When interstitial molecular O2 in amorphous Ga2O3 (charge -2, as a peroxide ion, with O bonded to Ga at 1.90 Å, Ga at 2.22 Å, and O bonded to Ga at 2.01 Å, Ga at 2.21 Å, Ga at 2.29 Å) is calculated with r²SCAN (remark: a learned potential made the glass), the interatomic distance in the O–O bond is 1.467 Å, the highest harmonic frequency from a partial Hessian of the defect atoms only is 894 cm-1 and the Bader charge averaged over those O atoms is -0.71 e.